| crystal | symmetry | system | method | remark | result |
|---|---|---|---|---|---|
| tetragonal AmClO | P4/nmm | (100) slab, d_slab = 7.9 Å | PBEsol | doubtful | density of states within about 0.2 eV of the Fermi level 1.346 states/eV per atom; spin polarisation near the Fermi level 100 % |
| YAgSn | - | (10-10) film, about 8 Å thick, with Cd for the outermost Ag | r²SCAN | - | density of states within about 0.2 eV of the Fermi level 0.686 states/eV per atom |
| tetragonal PtRuScSn | I4̄m2 | (100) slab, d_slab = 10.7 Å | HSE06 | - | density of states within about 0.2 eV of the Fermi level 0.352 states/eV per atom |
| MoTaW | - | slab model of the (100) surface, ~13 Å thick, outermost Mo replaced by Ti | r²SCAN | - | density of states within about 0.2 eV of the Fermi level 0.864 states/eV per atom |